When CuCd2AlS4 (I-4) is calculated with an optimally tuned hybrid with spin-orbit coupling, the calculated energy gap is 2.61 eV.
When rutile SnO2 (P42/mnm) is calculated with HSE06, the calculated smallest direct band-gap energy Eg,dir is 2.93 eV and the density ρ is 6.94 g cm⁻³. Experiment gives SnO2 (P42/mnm) a band gap of 3.7 eV (rutile, 0 K) and a density of 6950 kg/m³ (tetragonal, 293 K).